Computed values

chalcopyrite MgSnAs2 by HSE06@PBE => computed smallest direct gap 1.156 eV